compound; space group; case; method; remark; result
CuAuI2; Cccm; -; r2SCAN+rVV10; -; total magnetic moment per atom 0.00 μB per atom
Sr3CaSb2O; Immm; -; r2SCAN, of the electrons alone, at long wavelengths; -; "refractive index 2.698; n_max − n_min 0.102"
Hg3Sb2F12; P-1; -; DFT-HSE06; -; calculated E_gap 3.00 eV
ZnBe2S3; Cmc21; -; DFT-HSE06; -; calculated E_gap 4.75 eV
Sr2Bi2ICl; P21/m; -; rev-vdW-DF2; -; V/N 32.7 Å^3/atom
La3VC3; Cmcm; -; DFT-r2SCAN; -; "transport spin polarization (negative if minority spins dominate) 0.0 %; smallest principal value of the plasma frequency tensor 0.99 eV; plasma frequency maximized over polarization directions 2.08 eV; resistivity–MFP product 58.9 10⁻¹⁶ Ω m²; ρ0λ along the optimal transport axis 34.1 10⁻¹⁶ Ω m²; highest ρλ among the transport axes 130.7 10⁻¹⁶ Ω m²"
ordered NaI0.75Br0.25; Pm-3m; -; r2SCAN+rVV10; -; calculated minimum direct band gap 4.52 eV
NaAg4Sb2; R-3m; -; DFT-r2SCAN; -; "density 7.25 g/cm^3; energy relative to competing phases 12 meV atom⁻¹; E_coh 2.64 eV atom⁻¹; D(EF) 0.27 per eV per atom"
LiSiON; Pnma; -; DFT-r2SCAN; -; total magnetic moment per atom 0.00 μB per atom
Pb2(CO3)I2; P21/c; -; r2SCAN+rVV10; -; E_f -1.23 eV atom⁻¹
ErMgTl; P-62m; -; DFT-r2SCAN; 4f moments left out; total magnetic moment per atom 0.00 μB per atom
ordered Ba0.5Sr0.5Tl3; P4/mmm; wavelength: 633, thickness: 10; DFT-PBE; -; "CIE 1976 a,b chroma 6; flat-surface solar absorptance 19 %; luminous transmittance in daylight (10 nm film) 44 %; width of the photon-energy interval showing hyperbolic behaviour 0.00 eV; polarization-dependent reflectance difference (633 nm) 0 points"